Computed values

Compound, Space group, Method, Formation energy [eV per atom], experiment
Ba2LaPtO6, Fm-3m, r²SCAN, -2.4, -
LaFeCo2, R-3m, r²SCAN, 0.0, -
MnAu7, Fm-3m, r²SCAN, -0.1, -
C7H8CuIN2O2, P-1, r2SCAN+rVV10, -0.3, -
Pt9CuSb2, P4/mmm, r²SCAN, -0.2, -
Sc2Rh3Ga2, C2/m, r²SCAN, -0.9, -
C8H8O4F2, P-1, r2SCAN+rVV10, -0.6, -
TiV2Co9, P4/mmm, r²SCAN, -0.1, -
Na2PdAuIn4, Amm2, r²SCAN, -0.4, -
MgTiZnIn, Pmmm, r²SCAN, -0.2, -
UPb, I41/amd, r²SCAN, -0.1, UPb (phase not stated): formation enthalpy = -37.6 kJ/mol (298 K)
Fr2CuSb, Cmcm, r2SCAN+rVV10, -0.4, -
Rb2Cd2PdBr8, C2/m, r2SCAN+rVV10, -1.2, -
Rb2LiCoO4, Fddd, r2SCAN+U, -1.4, -
Na3Mn2UTe6, C2/m, r2SCAN+rVV10, -0.9, -
Cs4Re6(CN)4S9, P-1, r2SCAN+rVV10, -0.7, -
hexagonal K3Sb, -, r2SCAN+rVV10, -0.6, "formation enthalpy = -45 kcal/mol (Na3Bi type, 298 K)"
Fe2Rh5ZnB2, P4/mbm, r²SCAN, -0.4, -
Ba3MnO5, I4/mcm, r2SCAN+U, -2.6, -
HfFeRh4Zn2, P4/mmm, r²SCAN, -0.7, -
Zr6RhCu5, Cmmm, r²SCAN, -0.2, -
MgZrZn, P4mm, r²SCAN, -0.2, -
ScMgZn4, F-43m, r²SCAN, -0.3, -
RbCrOsO6, P312, r²SCAN, -1.6, -